Simulation summary

Ag1 Cs2 I1 (No. 123) was studied in SevenNet-l3i5 (machine-learned potential), where its volume equals 47.9 A^3/atom.